Simulation summary

Crystal; System; Method; Remark; Result
amorphous InGaZnO4; "O atom (bonded to 1 In, 1 Ga and 2 Zn; 2.91 Å from the defect) at an O vacancy with one H 2.7 Å away (charge -1; as H on metal; the missing O was bonded to 1 In and 3 Zn; the metals nearest to the vacant site are In at 1.4 Å, Zn at 2.2 Å, Zn at 2.4 Å, Zn at 3.0 Å and In at 3.2 Å)"; r²SCAN; "such values missed their lab check; a learned potential made the glass; metals trap two of the electrons, and in HSE06 such forms are almost never as stable as charge +1; includes a lasting rearrangement of the glass"; "quadrupole coupling C_Q of ¹⁷O 3.16 MHz; field-gradient asymmetry η 0.80"
amorphous Ga2O3; "O atom (bonded to 3 Ga; 3.00 Å from the defect) at interstitial H (charge -1; as H on metal; nearest metals Ga at 1.5 Å, Ga at 2.5 Å, Ga at 2.8 Å, Ga at 3.2 Å and Ga at 3.4 Å)"; LAK on r2SCAN geometries; "such values missed their lab check; a learned potential made the glass; usually not the lowest form at this charge"; quadrupole coupling C_Q of ¹⁷O 3.14 MHz
a-In-Zn-O (cation ratio In:Zn = 2:1); "O atom (bonded to 2 In and 1 Zn; 3.02 Å from the defect) at interstitial H (charge +1; as a hydroxyl; nearest metals Zn at 2.5 Å, In at 2.6 Å, In at 2.7 Å, In at 3.1 Å and Zn at 3.1 Å)"; r²SCAN; "such values missed their lab check; a learned potential made the glass; includes a lasting rearrangement of the glass"; "quadrupole coupling C_Q of ¹⁷O 5.69 MHz; field-gradient asymmetry η 0.47"
a-In-Ga-O (cation ratio In:Ga = 3:1); "O atom (bonded to 3 In; 3.38 Å from the defect) at an O vacancy holding two H (charge +2; as one H on metal and a hydroxyl; the missing O was bonded to 2 In and 2 Ga; nearest metals Ga at 1.8 Å, In at 2.4 Å, Ga at 2.4 Å, In at 2.4 Å and Ga at 3.4 Å)"; LAK on r2SCAN geometries; "such values missed their lab check; a learned potential made the glass"; quadrupole coupling C_Q of ¹⁷O 4.35 MHz
a-In-Ga-O (cation ratio In:Ga = 1:5); "O atom (bonded to 2 In and 2 Ga; 3.56 Å from the defect) at interstitial H (charge +1; as a hydroxyl; nearest metals Ga at 2.3 Å, Ga at 2.5 Å, Ga at 2.7 Å, In at 2.9 Å and In at 3.1 Å)"; r²SCAN; "such values missed their lab check; a learned potential made the glass"; "quadrupole coupling C_Q of ¹⁷O 2.64 MHz; field-gradient asymmetry η 0.78"
a-In-Ga-O (cation ratio In:Ga = 1:1); O atom (bonded to 1 In and 2 Ga at 1.88 to 2.15 Å), non-defective cell, melt-quench realization 6; r2SCAN with semicore states; "such values missed their lab check; a learned potential made the glass"; quadrupole coupling C_Q of ¹⁷O 5.66 MHz
a-In-Ga-O (cation ratio In:Ga = 2:1); "O atom (bonded to 2 In and 2 Ga; 3.00 Å from the defect) at interstitial H (charge -1; as H on metal; nearest metals In at 1.8 Å, Ga at 2.5 Å, Ga at 2.8 Å, Ga at 2.9 Å and Ga at 3.0 Å)"; LAK on r2SCAN geometries; "such values missed their lab check; a learned potential made the glass; usually not the lowest form at this charge; includes a lasting rearrangement of the glass"; quadrupole coupling C_Q of ¹⁷O -2.28 MHz
a-In-Zn-O (cation ratio In:Zn = 5:1); "O atom (bonded to 4 In; 3.30 Å from the defect) at an O vacancy (charge +2; the missing O was bonded to 4 In; nearest metals In at 2.1 Å, In at 2.4 Å, In at 2.6 Å, In at 3.1 Å and In at 3.1 Å)"; HSE06 on r2SCAN geometries; "such values missed their lab check; a learned potential made the glass"; quadrupole coupling C_Q of ¹⁷O -2.68 MHz
a-InGaZnO (In:Ga:Zn = 4:1:1); "O atom (bonded to 2 In, 1 Ga and 1 Zn; 3.52 Å from the defect) at an O vacancy (charge 0; the missing O was bonded to 2 In, 1 Ga and 1 Zn; nearest metals Zn at 1.7 Å, Ga at 1.7 Å, In at 2.4 Å, In at 2.4 Å and Ga at 3.3 Å)"; HSE06 on r2SCAN geometries; "such values missed their lab check; a learned potential made the glass"; quadrupole coupling C_Q of ¹⁷O 2.62 MHz
a-In-Ga-O (cation ratio In:Ga = 1:2); "O atom (bonded to 3 Ga; 2.58 Å from the defect) at interstitial H (charge -1; as H on metal; nearest metals Ga at 1.5 Å, Ga at 2.5 Å, Ga at 3.0 Å, Ga at 3.1 Å and Ga at 3.3 Å)"; r²SCAN; "such values missed their lab check; a learned potential made the glass; usually not the lowest form at this charge"; "quadrupole coupling C_Q of ¹⁷O 5.74 MHz; field-gradient asymmetry η 0.12"
amorphous In-Zn oxide (In:Zn = 1:3); O atom (bonded to 1 In and 3 Zn at 2.01 to 2.18 Å), defect-free, quenched sample 5; r2SCAN with semicore states; "such values missed their lab check; a learned potential made the glass"; quadrupole coupling C_Q of ¹⁷O -2.92 MHz
a-Ga-Zn-O (cation ratio Ga:Zn = 1:1); "O atom (bonded to 2 Ga and 1 Zn; 2.49 Å from the defect) at interstitial H (charge -1; as H on metal; nearest metals Ga at 1.5 Å, Zn at 2.1 Å, Ga at 2.7 Å, Zn at 2.9 Å and Ga at 3.1 Å)"; r²SCAN; "such values missed their lab check; a learned potential made the glass; usually not the lowest form at this charge"; "quadrupole coupling C_Q of ¹⁷O 5.19 MHz; field-gradient asymmetry η 0.66"
a-InGaZnO (In:Ga:Zn = 1:3:6); "O atom (bonded to 1 Ga and 2 Zn; 3.43 Å from the defect) at interstitial H (charge -1; as H on metal; nearest metals Zn at 1.7 Å, Zn at 1.7 Å, Zn at 3.1 Å, Zn at 3.1 Å and Zn at 3.3 Å)"; LAK on r2SCAN geometries; "such values missed their lab check; a learned potential made the glass; usually not the lowest form at this charge"; quadrupole coupling C_Q of ¹⁷O 4.80 MHz
amorphous In-Ga-Zn oxide (In:Ga:Zn = 5:1:6); O atom (bonded to 2 In and 2 Zn at 1.99 to 2.31 Å), defect-free, quenched sample 6; r2SCAN with semicore states; "such values missed their lab check; a learned potential made the glass"; quadrupole coupling C_Q of ¹⁷O 5.89 MHz
a-Ga-Zn-O (cation ratio Ga:Zn = 2:1); O atom (bonded to 2 Ga and 1 Zn at 1.83 to 1.90 Å), non-defective cell, melt-quench realization 4; LAK on r2SCAN geometries; "such values missed their lab check; a learned potential made the glass"; quadrupole coupling C_Q of ¹⁷O 4.50 MHz
a-Ga-Zn-O (cation ratio Ga:Zn = 5:1); O atom (bonded to 3 Ga at 1.89 to 1.92 Å) (the higher in coupling of 2 such), non-defective cell, melt-quench realization 5; r2SCAN with semicore states; "such values missed their lab check; a learned potential made the glass"; quadrupole coupling C_Q of ¹⁷O 6.21 MHz
a-InGaZnO (In:Ga:Zn = 10:1:1); "O atom (bonded to 4 In; 2.84 Å from the defect) at an O vacancy with one H 3.1 Å away (charge -1; as H on metal; the missing O was bonded to 4 In; the metals nearest to the vacant site are In at 1.7 Å, In at 1.9 Å, In at 2.2 Å, In at 3.1 Å and In at 3.7 Å)"; HSE06 on r2SCAN geometries; "such values missed their lab check; a learned potential made the glass; it may ionize in a larger cell; metals trap two of the electrons, and in HSE06 such forms are almost never as stable as charge +1"; quadrupole coupling C_Q of ¹⁷O -1.48 MHz
a-InGaZnO (In:Ga:Zn = 4:2:3); "O atom (bonded to 3 In and 1 Zn; 3.96 Å from the defect) at an O vacancy (charge +2; the missing O was bonded to 2 In, 1 Ga and 1 Zn; nearest metals In at 2.1 Å, Zn at 2.3 Å, Ga at 2.5 Å, In at 2.7 Å and In at 3.4 Å)"; LAK on r2SCAN geometries; "such values missed their lab check; a learned potential made the glass"; quadrupole coupling C_Q of ¹⁷O -2.94 MHz
a-InGaZnO (In:Ga:Zn = 1:3:2); "O atom (bonded to 2 Ga and 1 Zn; 2.49 Å from the defect) at an O vacancy (charge +2; the missing O was bonded to 2 Ga and 1 Zn; nearest metals Ga at 2.0 Å, Zn at 2.2 Å, Ga at 2.2 Å, Ga at 2.9 Å and Ga at 2.9 Å)"; HSE06 on r2SCAN geometries; "such values missed their lab check; a learned potential made the glass; the sign means little, as η is near 1"; quadrupole coupling C_Q of ¹⁷O 5.27 MHz
a-InGaZnO (In:Ga:Zn = 1:4:1); "O atom (bonded to 1 In and 2 Ga; 2.55 Å from the defect) at an O vacancy holding one H (charge -1; as H on metal; the missing O was bonded to 3 Ga; nearest metals Ga at 1.6 Å, Ga at 1.7 Å, Ga at 2.1 Å, Ga at 3.4 Å and Ga at 3.5 Å)"; HSE06 on r2SCAN geometries; "such values missed their lab check; a learned potential made the glass; metals trap two of the electrons, and in HSE06 such forms are almost never as stable as charge +1"; quadrupole coupling C_Q of ¹⁷O 3.87 MHz
a-InGaZnO (In:Ga:Zn = 3:1:1); "O atom (bonded to 3 In; 3.09 Å from the defect) at an O vacancy (charge +2; the missing O was bonded to 1 In and 2 Ga; nearest metals Ga at 2.1 Å, Ga at 2.2 Å, In at 2.8 Å, In at 3.4 Å and In at 3.5 Å)"; LAK on r2SCAN geometries; "such values missed their lab check; a learned potential made the glass"; quadrupole coupling C_Q of ¹⁷O 3.50 MHz
a-Ga-Zn-O (cation ratio Ga:Zn = 1:2); "O atom (bonded to 1 Ga and 3 Zn; 3.48 Å from the defect) at an O vacancy holding two H (charge 0; as two H on metals; the missing O was bonded to 1 Ga and 3 Zn; nearest metals Zn at 2.0 Å, Ga at 2.2 Å, Zn at 2.3 Å, Zn at 2.3 Å and Ga at 3.3 Å)"; r²SCAN; "such values missed their lab check; a learned potential made the glass"; "quadrupole coupling C_Q of ¹⁷O 3.41 MHz; field-gradient asymmetry η 0.75"
a-InGaZnO (In:Ga:Zn = 5:1:3); "O atom (bonded to 1 Ga and 3 Zn; 2.50 Å from the defect) at interstitial H (charge -1; as a hydroxyl; nearest metals Zn at 2.6 Å, Zn at 2.6 Å, In at 2.6 Å, In at 2.6 Å and Ga at 2.7 Å)"; LAK on r2SCAN geometries; "such values missed their lab check; a learned potential made the glass; metals trap two of the electrons, and in HSE06 such forms are almost never as stable as charge +1; includes a lasting rearrangement of the glass"; quadrupole coupling C_Q of ¹⁷O 3.10 MHz
a-InGaZnO (In:Ga:Zn = 3:2:1); O atom (bonded to 1 In, 2 Ga and 1 Zn at 1.91 to 2.30 Å), non-defective cell, melt-quench realization 5; r2SCAN with semicore states; "such values missed their lab check; a learned potential made the glass; the sign means little, as η is near 1"; quadrupole coupling C_Q of ¹⁷O -3.61 MHz
amorphous In-Ga-Zn oxide (In:Ga:Zn = 2:1:2); "O atom (bonded to 2 In, 1 Ga and 1 Zn; 2.77 Å from the defect) at an O vacancy with one H 2.9 Å away (charge -1; as H on metal; the missing O was bonded to 2 Ga and 1 Zn; the metals nearest to the vacant site are In at 2.1 Å, In at 2.1 Å, Zn at 2.2 Å, Zn at 3.3 Å and Ga at 3.4 Å)"; LAK on r2SCAN geometries; "such values missed their lab check; a learned potential made the glass; it may ionize in a larger cell; metals trap two of the electrons, and in HSE06 such forms are almost never as stable as charge +1; includes a lasting rearrangement of the glass"; quadrupole coupling C_Q of ¹⁷O -2.62 MHz
a-Ga-Zn-O (cation ratio Ga:Zn = 1:5); "O atom (bonded to 4 Zn; 3.72 Å from the defect) at an O vacancy (charge +2; the missing O was bonded to 4 Zn; nearest metals Zn at 2.1 Å, Zn at 2.4 Å, Zn at 2.5 Å, Zn at 2.5 Å and Zn at 3.0 Å)"; LAK on r2SCAN geometries; "such values missed their lab check; a learned potential made the glass"; quadrupole coupling C_Q of ¹⁷O -1.35 MHz
a-InGaZnO (In:Ga:Zn = 2:1:1); "O atom (bonded to 2 In, 1 Ga and 1 Zn; 2.86 Å from the defect) at interstitial H (charge +1; as a hydroxyl; nearest metals Ga at 2.3 Å, In at 2.6 Å, In at 2.8 Å, Ga at 3.1 Å and In at 3.2 Å)"; HSE06 on r2SCAN geometries; "such values missed their lab check; a learned potential made the glass; includes a lasting rearrangement of the glass"; quadrupole coupling C_Q of ¹⁷O 2.80 MHz
a-In2O3; "O atom (bonded to 4 In; 2.69 Å from the defect) at interstitial H (charge -1; as H on metal; nearest metals In at 2.0 Å, In at 2.1 Å, In at 2.4 Å, In at 2.8 Å and In at 3.3 Å)"; LAK on r2SCAN geometries; "such values missed their lab check; a learned potential made the glass; usually not the lowest form at this charge"; quadrupole coupling C_Q of ¹⁷O 3.22 MHz
a-In-Zn-O (cation ratio In:Zn = 1:2); O atom (bonded to 2 In and 3 Zn at 2.07 to 2.31 Å), non-defective cell, melt-quench realization 4; LAK on r2SCAN geometries; "such values missed their lab check; a learned potential made the glass"; quadrupole coupling C_Q of ¹⁷O 2.52 MHz
a-InGaZnO (In:Ga:Zn = 1:2:1); "O atom (bonded to 1 Ga and 2 Zn; 2.83 Å from the defect) at an O vacancy holding one H (charge +1; as H on metal; the missing O was bonded to 1 In and 2 Ga; nearest metals Ga at 1.6 Å, Ga at 2.8 Å, In at 2.8 Å, In at 2.9 Å and Zn at 3.2 Å)"; LAK on r2SCAN geometries; "such values missed their lab check; a learned potential made the glass"; quadrupole coupling C_Q of ¹⁷O 4.29 MHz
a-In-Zn-O (cation ratio In:Zn = 1:5); O atom (bonded to 2 In and 2 Zn at 1.95 to 2.21 Å), non-defective cell, melt-quench realization 6; LAK on r2SCAN geometries; "such values missed their lab check; a learned potential made the glass; the sign means little, as η is near 1"; quadrupole coupling C_Q of ¹⁷O -2.12 MHz
a-InGaZnO (In:Ga:Zn = 2:3:1); "O atom (bonded to 1 Ga and 2 Zn; 2.84 Å from the defect) at an O vacancy holding two H (charge 0; as two H on metals; the missing O was bonded to 1 In and 2 Ga; nearest metals In at 1.9 Å, Ga at 2.0 Å, Ga at 2.5 Å, Ga at 3.2 Å and Ga at 3.6 Å)"; LAK on r2SCAN geometries; "such values missed their lab check; a learned potential made the glass; includes a lasting rearrangement of the glass"; quadrupole coupling C_Q of ¹⁷O 3.41 MHz